Relaxed structures from a DFT study of an O vacancy near the interface of amorphous Al2O3 on monolayer MoS2

They can include metastable forms and reference structures, such as a clean host or a free molecule. Learned potentials proposed many of the starting structures, and made any amorphous part.

A periodic cell (Al60H8Mo16O93S32, charge +2), relaxed in r2SCAN+rVV10:
209
Lattice="12.6898 0 0 0 10.9897 0 0 0 19.6064" pbc="T T T"
S 4.277 1.106 1.542
S 7.445 1.105 1.537
S 10.622 1.104 1.536
S 9.033 3.848 1.527
S 2.711 3.885 1.544
S 5.864 3.866 1.542
S 12.211 3.865 1.525
S 1.112 6.618 1.544
S 7.433 6.595 1.542
S 10.614 6.607 1.526
S 9.028 9.352 1.529
S 1.119 1.098 1.587
S 4.281 6.612 1.57
S 2.701 9.347 1.565
S 5.849 9.346 1.553
S 12.204 9.339 1.565
Mo 2.704 0.193 3.118
Mo 5.864 0.194 3.104
Mo 9.034 0.19 3.094
Mo 12.197 0.192 3.107
Mo 4.284 2.943 3.098
Mo 7.45 2.939 3.093
Mo 10.627 2.94 3.087
Mo 1.12 2.96 3.09
Mo 2.691 5.704 3.114
Mo 5.857 5.68 3.123
Mo 9.037 5.679 3.083
Mo 12.208 5.698 3.085
Mo 1.101 8.436 3.114
Mo 4.284 8.434 3.135
Mo 7.45 8.439 3.091
Mo 10.606 8.434 3.096
S 1.092 1.129 4.644
S 9.042 3.85 4.648
S 2.699 3.874 4.639
S 12.222 3.865 4.625
S 7.46 6.603 4.637
S 10.609 6.599 4.639
S 4.284 1.114 4.662
S 7.453 1.11 4.656
S 10.615 1.116 4.655
S 5.867 3.839 4.664
S 1.086 6.608 4.666
S 4.271 6.601 4.721
S 2.686 9.345 4.671
S 5.881 9.359 4.67
S 9.028 9.352 4.654
S 12.189 9.35 4.663
H 1.997 10.753 6.5
H 8.294 6.934 6.68
H 9.029 2.446 7.126
H 3.158 2.432 7.242
O 2.183 2.733 7.268
O 11.146 3.728 7.296
O 2.206 0.001 7.413
O 8.452 6.957 7.643
O 10.444 9.323 7.585
O 11.52 6.784 7.68
O 12.238 0.797 7.758
O 9.345 1.882 7.842
O 4.599 2.092 7.763
Al 3.985 6.557 7.864
O 0.67 9.027 7.895
O 3.718 4.863 8.048
O 0.906 5.491 7.991
Al 1.248 1.423 8.09
O 6.482 4.64 8.059
Al 11.817 5.08 8.073
Al 10.086 7.747 8.143
Al 11.892 10.041 8.145
Al 11.202 2.242 8.16
O 2.694 7.652 8.186
Al 0.584 7.274 8.272
O 5.543 7.255 8.335
Al 5.112 3.643 8.421
Al 1.969 4.149 8.381
Al 2.446 9.461 8.426
O 4.406 9.954 8.403
Al 7.055 6.171 8.535
Al 5.014 0.665 8.687
O 0.398 2.92 8.983
O 6.668 1.13 9.149
Al 8.376 1.592 9.314
Al 5.373 8.753 9.31
O 2.175 1.229 9.608
O 11.356 5.057 9.807
O 10.813 2.139 9.934
O 9.929 7.487 9.862
O 11.879 10.103 9.942
O 0.091 7.458 9.992
O 9.238 0.246 10.069
O 2.38 3.956 10.094
O 5.006 3.291 10.201
O 7.454 6.427 10.224
O 6.736 9.451 10.184
O 2.109 9.675 10.262
O 4.686 0.527 10.55
Al 1.317 2.507 10.549
O 7.827 2.741 10.571
Al 11.437 3.58 10.73
Al 11.299 6.643 10.741
Al 11.079 0.489 10.761
O 4.52 8.599 10.834
Al 2.912 0.347 10.93
Al 6.085 1.947 10.893
Al 0.299 9.012 10.874
Al 3.794 4.361 11.038
Al 8.096 10.301 10.967
O 0.083 1.064 11.329
Al 8.706 7.378 11.256
O 4.821 5.686 11.422
Al 6.491 5.932 11.624
Al 5.548 10.038 11.606
O 0.237 3.43 11.747
Al 3.053 8.574 11.802
O 8.943 9.056 11.824
O 6.903 0.357 11.899
Al 8.506 3.382 12.033
O 10.233 3.777 12.015
O 2.475 1.862 12.087
O 9.946 6.414 12.056
O 12.281 5.882 12.203
O 1.387 8.286 12.226
O 11.691 8.528 12.203
O 10.459 0.072 12.436
O 3.465 10.299 12.385
O 7.226 4.537 12.549
O 5.71 2.422 12.65
O 2.706 4.587 12.576
O 7.436 7.032 12.653
Al 0.534 1.746 12.887
Al 0.74 4.628 13.033
Al 10.314 9.347 13.018
O 8.585 2.03 13.14
Al 10.645 5.168 13.086
Al 0.135 7.361 13.109
O 5.954 9.275 13.155
O 3.685 7.536 13.269
Al 6.923 1.384 13.629
Al 2.998 2.921 13.589
Al 10.085 1.276 13.652
O 1.177 0.273 13.778
Al 5.979 3.884 13.821
Al 2.897 0.042 13.871
Al 3.078 5.962 13.855
O 11.759 1.788 14.015
Al 7.813 6.02 14.044
O 1.283 6.108 14.01
O 1.251 3.084 14.053
O 9.278 4.976 14.238
Al 4.699 8.658 14.183
O 11.903 4.552 14.263
O 4.223 4.047 14.363
O 9.197 8.866 14.442
O 3.536 1.495 14.605
O 11.786 7.332 14.624
O 6.724 0.082 14.803
O 6.311 5.439 14.755
Al 7.3 9.329 14.783
O 11.461 9.943 14.807
O 6.789 2.745 14.873
O 3.477 9.774 14.962
Al 0.021 0.139 15.079
O 9.516 0.64 15.15
Al 12.3 3.03 15.352
O 5.824 8.433 15.484
Al 12.43 5.829 15.649
O 3.37 6.07 15.658
O 8.186 6.803 15.666
Al 9.855 7.352 15.744
Al 12.294 8.564 15.942
Al 9.599 4.541 15.979
Al 9.799 10.019 16.003
Al 4.16 4.547 16.131
O 0.913 9.797 16.096
O 0.24 1.497 16.221
O 10.519 3.026 16.156
O 10.7 5.864 16.343
Al 3.838 1.633 16.379
O 0.4 4.313 16.426
O 8.028 9.826 16.445
O 0.702 7.174 16.54
Al 2.629 9.749 16.508
Al 9.596 1.595 16.639
Al 6.784 2.942 16.647
Al 6.831 5.71 16.576
Al 6.832 0.213 16.657
O 3.083 3.219 16.684
O 10.663 8.563 16.725
O 8.067 4.35 16.799
O 5.493 1.519 16.871
O 5.629 4.287 16.97
Al 2.393 6.814 17.008
O 2.731 0.431 17.186
O 7.927 1.625 17.171
Al 5.323 8.277 17.175
O 3.39 8.328 17.256
O 10.365 0.205 17.396
Al 1.728 4.03 17.533
Al 1.083 1.026 17.683
O 6.057 6.841 17.654
O 5.688 9.99 17.664
H 11.139 0.058 17.982
O 2.426 5.483 18.088
H 5.199 10.429 18.37
O 1.259 2.611 18.53
O 0.041 10.956 18.528
H 0.753 2.731 19.348
H 0.179 10.397 19.296

A periodic cell (Al60H8Mo16O93S32, charge +2), relaxed in r2SCAN+rVV10:
209
Lattice="12.6898 0 0 0 10.9897 0 0 0 19.6064" pbc="T T T"
S 12.188 3.881 1.547
S 1.092 1.115 1.613
S 4.253 1.123 1.567
S 7.42 1.121 1.563
S 10.598 1.12 1.56
S 2.687 3.901 1.57
S 5.84 3.882 1.569
S 9.008 3.865 1.553
S 1.089 6.633 1.567
S 4.259 6.627 1.597
S 7.408 6.611 1.569
S 10.589 6.624 1.551
S 2.678 9.362 1.589
S 5.826 9.361 1.58
S 9.003 9.367 1.555
S 12.178 9.355 1.589
Mo 2.679 0.209 3.141
Mo 5.839 0.21 3.129
Mo 9.009 0.207 3.119
Mo 12.172 0.208 3.131
Mo 1.094 2.977 3.115
Mo 4.26 2.959 3.124
Mo 7.426 2.955 3.12
Mo 10.603 2.956 3.111
Mo 2.667 5.721 3.14
Mo 9.013 5.695 3.108
Mo 12.184 5.714 3.108
Mo 10.581 8.45 3.121
Mo 1.076 8.451 3.136
Mo 7.426 8.456 3.118
Mo 5.833 5.695 3.151
Mo 4.261 8.449 3.161
S 12.198 3.883 4.647
S 1.067 1.144 4.669
S 4.258 1.129 4.687
S 7.429 1.126 4.682
S 10.592 1.133 4.679
S 2.672 3.89 4.665
S 5.843 3.854 4.691
S 9.019 3.866 4.673
S 1.061 6.625 4.69
S 4.248 6.615 4.749
S 7.436 6.619 4.664
S 10.585 6.615 4.663
S 2.66 9.36 4.692
S 5.856 9.375 4.696
S 9.005 9.369 4.681
S 12.166 9.366 4.687
H 2.022 10.726 6.516
H 8.317 6.921 6.696
H 9.055 2.426 7.144
H 3.188 2.404 7.259
O 2.214 2.706 7.283
O 11.171 3.7 7.315
O 2.232 10.967 7.428
O 10.472 9.295 7.599
O 11.55 6.754 7.692
O 8.48 6.932 7.657
O 12.264 0.771 7.774
O 4.629 2.066 7.777
O 9.371 1.854 7.856
Al 4.012 6.534 7.858
O 0.697 9.001 7.906
O 0.937 5.464 8.001
Al 1.275 1.398 8.105
O 6.513 4.612 8.071
O 3.749 4.839 8.057
Al 11.848 5.051 8.088
Al 11.226 2.212 8.174
O 2.722 7.626 8.192
Al 10.116 7.718 8.156
Al 11.919 10.013 8.159
Al 0.615 7.247 8.282
O 5.571 7.228 8.342
Al 5.142 3.619 8.433
Al 2.003 4.124 8.393
Al 2.473 9.435 8.437
O 4.433 9.928 8.415
Al 7.082 6.144 8.547
Al 5.043 0.638 8.7
O 0.428 2.895 8.999
O 6.697 1.103 9.162
Al 8.404 1.563 9.328
Al 5.4 8.725 9.321
O 2.205 1.203 9.621
O 11.389 5.029 9.822
O 10.843 2.11 9.948
O 9.96 7.455 9.875
O 0.123 7.43 10.003
O 11.909 10.075 9.956
O 9.268 0.217 10.082
O 2.413 3.932 10.106
O 5.037 3.266 10.214
O 7.483 6.4 10.237
O 6.763 9.423 10.194
O 2.137 9.649 10.274
O 4.715 0.5 10.562
Al 1.351 2.483 10.563
O 7.857 2.714 10.584
Al 11.471 3.55 10.742
Al 11.11 0.461 10.775
Al 11.332 6.615 10.754
O 4.548 8.57 10.845
Al 2.941 0.319 10.943
Al 6.115 1.92 10.906
Al 0.331 8.984 10.886
Al 8.124 10.272 10.977
Al 3.826 4.334 11.053
O 0.114 1.035 11.343
Al 8.738 7.348 11.268
O 4.854 5.656 11.447
Al 6.524 5.903 11.639
Al 5.577 10.01 11.617
O 0.27 3.402 11.761
Al 3.083 8.546 11.816
O 8.972 9.027 11.833
O 6.933 0.329 11.91
Al 8.54 3.353 12.046
O 10.267 3.748 12.027
O 2.507 1.836 12.099
O 9.978 6.386 12.07
O 12.314 5.854 12.217
O 1.418 8.258 12.239
O 11.722 8.498 12.215
O 10.491 0.042 12.45
O 3.495 10.271 12.397
O 7.262 4.508 12.563
O 2.736 4.559 12.59
O 5.743 2.395 12.662
O 7.47 7.004 12.667
Al 0.567 1.717 12.9
Al 0.773 4.6 13.047
Al 10.342 9.317 13.025
Al 10.679 5.139 13.099
Al 0.166 7.333 13.122
O 8.619 1.999 13.152
O 5.986 9.247 13.165
O 3.716 7.509 13.283
Al 6.956 1.355 13.64
Al 3.031 2.893 13.602
Al 10.119 1.247 13.666
O 1.211 0.245 13.792
Al 6.013 3.855 13.833
Al 2.931 0.014 13.884
Al 3.111 5.934 13.869
O 11.793 1.759 14.029
O 1.315 6.08 14.025
O 1.284 3.056 14.068
Al 7.848 5.99 14.057
Al 4.734 8.629 14.195
O 11.937 4.523 14.276
O 9.313 4.946 14.252
O 4.256 4.02 14.375
O 9.231 8.839 14.453
O 3.571 1.467 14.617
O 11.819 7.305 14.639
O 6.759 0.053 14.815
O 6.346 5.411 14.768
Al 7.337 9.299 14.797
O 11.496 9.916 14.827
O 6.822 2.716 14.885
O 3.513 9.746 14.974
Al 0.056 0.111 15.094
O 9.551 0.613 15.165
Al 12.336 3.001 15.366
O 5.86 8.404 15.495
Al 12.466 5.801 15.662
O 3.405 6.041 15.671
O 8.222 6.775 15.678
Al 9.892 7.322 15.756
Al 9.635 4.512 15.993
Al 12.329 8.537 15.957
Al 9.836 9.991 16.016
Al 4.196 4.52 16.142
O 0.95 9.769 16.11
O 0.276 1.469 16.235
O 10.555 2.997 16.17
Al 3.874 1.605 16.391
O 0.435 4.285 16.439
O 10.736 5.835 16.357
Al 2.666 9.721 16.521
O 8.065 9.797 16.457
Al 6.867 5.681 16.589
O 0.737 7.146 16.554
Al 6.869 0.184 16.669
Al 9.632 1.566 16.654
Al 6.819 2.913 16.659
O 3.119 3.192 16.696
O 10.697 8.533 16.74
O 8.102 4.321 16.811
O 5.528 1.49 16.883
O 5.665 4.258 16.982
Al 2.428 6.787 17.022
O 2.769 0.402 17.197
O 7.962 1.597 17.184
Al 5.359 8.248 17.186
O 3.426 8.3 17.269
O 10.401 0.177 17.41
Al 1.764 4.003 17.547
Al 1.121 0.996 17.695
O 6.093 6.812 17.666
O 5.725 9.961 17.677
H 11.174 0.029 17.998
O 2.46 5.456 18.103
H 5.237 10.399 18.383
O 1.302 2.581 18.542
O 0.083 10.927 18.545
H 0.222 10.368 19.312
H 0.829 2.685 19.38

A periodic cell (Al60H8Mo16O93S32, charge +2), relaxed in r2SCAN+rVV10:
209
Lattice="12.6898 0 0 0 10.9897 0 0 0 19.6064" pbc="T T T"
S 3.667 1.711 1.514
S 6.833 1.71 1.517
S 10 1.708 1.525
S 2.068 4.459 1.521
S 5.25 4.454 1.51
S 8.417 4.455 1.512
S 11.592 4.458 1.507
S 0.487 7.209 1.493
S 3.674 7.197 1.501
S 6.834 7.204 1.516
S 9.993 7.214 1.51
S 2.09 9.948 1.526
S 5.256 9.952 1.515
S 8.415 9.952 1.518
S 11.553 9.953 1.535
S 0.458 1.718 1.586
Mo 2.082 0.801 3.075
Mo 5.247 0.794 3.074
Mo 8.412 0.791 3.078
Mo 11.574 0.786 3.098
Mo 3.663 3.542 3.072
Mo 6.832 3.541 3.075
Mo 0.482 3.564 3.097
Mo 10.006 3.551 3.073
Mo 2.078 6.298 3.059
Mo 5.249 6.281 3.07
Mo 8.419 6.285 3.068
Mo 11.591 6.297 3.053
Mo 0.471 9.031 3.059
Mo 3.678 9.021 3.066
Mo 6.837 9.036 3.077
Mo 9.992 9.037 3.088
S 0.487 1.715 4.646
S 3.665 1.709 4.626
S 6.829 1.711 4.637
S 9.995 1.722 4.633
S 2.082 4.48 4.631
S 5.245 4.452 4.634
S 8.42 4.457 4.634
S 11.585 4.493 4.616
S 0.488 7.205 4.617
S 3.664 7.196 4.626
S 6.834 7.2 4.63
S 10.008 7.2 4.625
S 2.07 9.929 4.583
S 11.589 9.94 4.643
S 5.247 9.95 4.633
S 8.412 9.953 4.646
H 2.003 10.688 6.538
H 8.355 6.995 6.72
H 8.954 1.917 7.023
O 11.348 3.529 7.324
H 3.224 2.37 7.359
O 2.267 2.71 7.404
O 2.247 10.938 7.447
O 11.638 6.606 7.68
O 8.544 6.874 7.665
O 10.489 9.173 7.661
O 12.301 0.679 7.817
O 9.38 1.651 7.845
O 4.711 2.06 7.88
O 0.686 8.944 7.898
Al 11.165 2.038 8.124
O 6.648 4.543 8.078
Al 11.97 4.907 8.108
O 1.042 5.356 8.084
O 2.64 7.585 8.147
Al 1.294 1.365 8.178
Al 10.21 7.565 8.17
Al 11.93 9.918 8.198
Al 0.708 7.165 8.261
O 5.701 7.223 8.344
O 3.884 4.919 8.398
Al 2.434 9.384 8.431
Al 5.26 3.624 8.487
Al 2.188 4.122 8.524
Al 7.141 6.101 8.543
O 4.462 9.919 8.583
Al 4.007 6.649 8.675
Al 5.133 0.628 8.794
O 0.468 2.784 9.224
O 6.815 1.005 9.251
Al 8.553 1.425 9.413
Al 5.419 8.644 9.376
O 2.306 1.098 9.637
O 11.519 4.847 9.84
O 10.807 1.928 9.907
O 10.061 7.237 9.885
O 0.207 7.305 10.002
O 11.959 9.93 10
O 9.302 0.003 10.139
O 2.601 3.763 10.209
O 5.273 3.252 10.261
O 7.513 6.275 10.28
O 4.192 7.642 10.31
O 2.188 9.56 10.277
O 6.578 9.336 10.461
O 4.822 0.528 10.668
Al 1.528 2.355 10.652
O 8.043 2.599 10.654
Al 11.729 3.294 10.657
Al 11.156 0.307 10.812
Al 11.464 6.411 10.761
Al 3.035 0.156 10.905
Al 0.398 8.839 10.917
Al 6.311 1.91 10.95
Al 8.147 10.098 11.055
Al 4.016 4.109 11.198
Al 8.87 7.135 11.287
O 0.124 0.923 11.38
Al 3.197 8.233 11.702
O 0.459 3.237 11.847
Al 6.716 5.694 11.754
O 9.051 8.834 11.809
Al 5.663 10.221 11.83
O 7.112 0.295 12
O 10.534 3.536 12.025
O 5.08 5.236 12.024
O 2.613 1.575 12.145
Al 8.804 3.202 12.101
O 10.124 6.177 12.085
O 1.544 8.115 12.225
O 12.483 5.692 12.25
O 11.846 8.331 12.273
O 3.744 9.994 12.254
O 10.575 10.844 12.498
O 2.873 4.274 12.638
O 7.549 4.351 12.639
O 5.886 2.307 12.701
O 7.647 6.843 12.726
Al 0.702 1.534 12.93
Al 10.418 9.12 12.989
Al 0.973 4.428 13.107
Al 10.905 4.937 13.099
O 3.916 7.333 13.145
O 8.826 1.875 13.239
Al 0.355 7.156 13.155
O 6.083 9.166 13.152
Al 10.294 1.06 13.739
Al 7.152 1.281 13.716
Al 3.192 2.698 13.707
O 1.37 0.012 13.772
Al 3.434 5.698 13.793
Al 3.096 10.767 13.787
Al 6.119 3.772 13.86
O 1.587 5.919 13.992
O 11.97 1.553 14.092
O 1.449 2.831 14.147
Al 8.081 5.787 14.079
Al 4.913 8.39 14.162
O 12.161 4.359 14.329
O 9.564 4.764 14.29
O 4.37 3.88 14.476
O 9.402 8.702 14.462
O 3.794 1.202 14.559
O 12.043 7.122 14.7
O 6.547 5.281 14.785
O 6.993 10.905 14.839
O 6.949 2.612 14.914
Al 7.557 9.156 14.857
O 3.657 9.503 14.885
O 11.685 9.753 14.953
Al 0.262 10.917 15.131
O 9.747 0.449 15.248
Al 12.541 2.81 15.408
O 3.755 6.039 15.547
O 6.065 8.254 15.468
Al 12.648 5.612 15.729
O 8.441 6.596 15.697
Al 10.099 7.122 15.829
Al 9.833 4.327 16.036
Al 12.529 8.363 16.006
O 1.168 9.575 16.142
Al 10.061 9.824 16.067
O 10.766 2.823 16.232
O 0.503 1.28 16.269
Al 4.114 1.39 16.336
Al 4.27 4.445 16.324
O 10.939 5.644 16.429
O 0.625 4.101 16.509
Al 2.892 9.537 16.476
O 8.276 9.635 16.506
O 3.294 2.915 16.631
Al 7.038 5.509 16.59
O 0.967 6.939 16.601
Al 7.087 0.033 16.708
Al 9.838 1.4 16.733
Al 6.985 2.767 16.689
O 8.281 4.156 16.826
O 10.891 8.34 16.798
O 5.741 1.317 16.896
Al 2.705 6.646 16.874
O 5.824 4.109 17.004
O 3.026 0.19 17.158
O 8.157 1.456 17.223
Al 5.577 8.092 17.169
O 3.653 8.146 17.256
O 10.605 0.007 17.494
Al 1.997 3.739 17.513
Al 1.4 0.793 17.688
O 2.99 5.148 17.737
O 6.297 6.659 17.665
O 5.937 9.793 17.682
H 11.369 10.848 18.086
H 5.45 10.203 18.408
O 1.604 2.363 18.562
O 0.374 10.772 18.615
H 0.653 10.132 19.271
H 1.086 2.382 19.394

A periodic cell (Al60H8Mo16O93S32), relaxed in r2SCAN+rVV10:
209
Lattice="12.6898 0 0 0 10.9897 0 0 0 19.6064" pbc="T T T"
S 3.593 1.683 1.523
S 6.759 1.683 1.521
S 9.929 1.681 1.526
S 1.993 4.421 1.547
S 5.17 4.425 1.523
S 8.342 4.428 1.518
S 11.525 4.427 1.516
S 0.42 7.175 1.499
S 3.598 7.166 1.515
S 6.757 7.174 1.527
S 9.921 7.185 1.515
S 2.022 9.916 1.53
S 5.18 9.92 1.524
S 8.342 9.922 1.523
S 11.489 9.923 1.533
S 0.391 1.695 1.593
Mo 2.009 0.768 3.081
Mo 5.175 0.764 3.081
Mo 8.34 0.764 3.08
Mo 11.505 0.757 3.097
Mo 0.409 3.531 3.116
Mo 3.589 3.51 3.09
Mo 6.759 3.513 3.083
Mo 9.934 3.523 3.076
Mo 2.005 6.264 3.072
Mo 5.174 6.251 3.085
Mo 8.346 6.257 3.076
Mo 11.52 6.268 3.058
Mo 0.402 9.002 3.062
Mo 3.603 8.992 3.079
Mo 6.764 9.007 3.085
Mo 9.924 9.01 3.09
S 3.593 1.672 4.635
S 6.758 1.681 4.643
S 9.924 1.692 4.633
S 5.175 4.422 4.648
S 8.347 4.428 4.641
S 11.506 4.466 4.627
S 0.413 7.178 4.623
S 3.588 7.167 4.642
S 6.762 7.172 4.641
S 9.938 7.174 4.63
S 1.993 9.901 4.595
S 5.176 9.923 4.642
S 8.343 9.926 4.65
S 11.52 9.913 4.644
S 0.413 1.679 4.655
S 2.008 4.447 4.652
H 1.969 10.633 6.607
H 8.333 6.987 6.767
H 9.019 1.965 7.052
H 3.223 2.327 7.311
O 11.385 3.501 7.318
O 2.25 2.64 7.351
O 2.288 10.905 7.481
O 10.568 9.149 7.638
O 11.649 6.58 7.684
O 8.521 6.898 7.713
O 12.357 0.643 7.824
O 4.719 2.038 7.77
O 0.78 8.884 7.848
O 9.437 1.63 7.851
O 6.661 4.543 8.02
O 1.069 5.344 8.027
Al 11.229 2.013 8.145
O 3.867 4.804 8.118
Al 12.001 4.889 8.101
Al 1.346 1.324 8.238
Al 10.237 7.558 8.179
Al 12.02 9.867 8.207
Al 0.785 7.137 8.303
Al 5.255 3.604 8.404
Al 2.208 4.076 8.446
O 2.742 7.549 8.414
O 4.545 9.879 8.444
Al 2.539 9.368 8.491
Al 7.134 6.067 8.61
O 5.627 7.119 8.612
Al 5.153 0.608 8.691
Al 3.972 6.389 8.919
O 6.825 1.065 9.117
O 0.514 2.777 9.215
Al 8.539 1.398 9.392
Al 5.529 8.714 9.38
O 2.394 1.153 9.666
O 11.578 4.831 9.839
O 10.872 1.926 9.909
O 10.119 7.238 9.889
O 0.243 7.316 10.001
O 12.024 9.899 9.993
O 9.36 0.037 10.16
O 5.242 3.37 10.197
O 2.615 3.853 10.157
O 2.154 9.693 10.241
O 7.634 6.194 10.307
O 6.879 9.347 10.268
O 4.865 0.535 10.504
Al 1.651 2.436 10.647
O 8.019 2.57 10.633
Al 11.797 3.268 10.653
Al 11.539 6.402 10.737
Al 11.22 0.286 10.801
Al 6.202 1.915 10.867
O 4.647 8.509 10.898
Al 0.591 8.858 10.902
Al 3.128 0.163 10.956
Al 4.019 4.5 11.09
Al 8.236 10.107 11.1
Al 8.956 7.159 11.31
O 0.147 0.923 11.387
Al 3.432 7.456 11.611
O 0.505 3.252 11.833
Al 6.863 5.627 11.776
O 9.184 8.844 11.85
Al 5.631 9.945 11.752
O 7.058 0.188 12.001
O 10.57 3.531 12.014
O 2.625 1.692 12.134
Al 8.85 3.13 12.053
O 10.255 6.232 12.09
O 1.783 7.911 12.12
O 12.582 5.71 12.245
O 5.333 5 12.263
O 12.079 8.445 12.322
O 3.922 10.356 12.421
O 10.64 10.848 12.496
O 5.871 2.295 12.632
O 2.888 4.411 12.632
O 7.716 4.324 12.676
O 7.761 6.81 12.737
Al 0.762 1.552 12.899
Al 10.572 9.135 13.033
Al 1.014 4.443 13.091
Al 10.959 4.94 13.081
Al 0.473 7.18 13.127
O 8.829 1.819 13.203
O 6.217 9.025 13.189
O 4.02 7.121 13.329
Al 7.091 1.258 13.624
Al 3.228 2.717 13.611
Al 10.331 1.07 13.706
Al 6.103 3.83 13.691
O 1.432 0.047 13.787
Al 3.168 10.828 13.878
Al 3.385 5.602 14.035
O 12.018 1.561 14.083
O 1.497 2.872 14.13
Al 8.128 5.744 14.103
O 1.56 5.886 14.156
Al 4.922 8.392 14.167
O 12.193 4.355 14.302
O 9.654 4.811 14.304
O 4.351 3.904 14.481
O 9.483 8.664 14.471
O 3.76 1.304 14.66
O 12.105 7.167 14.663
O 6.89 2.63 14.826
O 6.574 5.267 14.803
Al 7.503 9.149 14.761
O 6.962 10.913 14.807
O 3.671 9.495 14.937
O 11.729 9.767 14.905
Al 0.273 10.971 15.095
O 9.793 0.448 15.216
Al 12.612 2.847 15.383
O 6.042 8.248 15.503
Al 0.079 5.659 15.658
O 8.486 6.586 15.716
O 3.654 5.876 15.83
Al 10.153 7.145 15.756
Al 9.934 4.361 16.031
Al 12.558 8.394 15.987
Al 10.051 9.814 16.026
O 10.825 2.833 16.227
O 1.161 9.652 16.218
O 0.527 1.311 16.256
Al 4.446 4.345 16.254
Al 4.104 1.448 16.413
O 11.031 5.687 16.396
O 8.266 9.634 16.433
O 0.699 4.132 16.475
Al 2.899 9.536 16.518
Al 7.047 2.767 16.592
Al 7.12 5.526 16.593
O 0.986 7.023 16.619
Al 7.089 0.033 16.65
Al 9.873 1.413 16.683
O 3.378 3.026 16.82
O 8.362 4.146 16.78
O 10.918 8.366 16.771
O 5.759 1.331 16.889
O 8.184 1.453 17.148
O 5.934 4.104 17.054
Al 2.654 6.63 17.128
O 3.035 0.21 17.208
Al 5.594 8.089 17.197
O 3.659 8.153 17.335
O 10.599 0.015 17.48
Al 1.988 3.833 17.62
Al 1.38 0.789 17.681
O 6.351 6.663 17.683
O 5.969 9.801 17.695
H 11.365 10.879 18.07
O 2.631 5.301 18.221
H 5.452 10.241 18.379
O 1.542 2.367 18.556
O 0.37 10.846 18.721
H 0.539 9.935 18.965
H 1.031 2.37 19.388
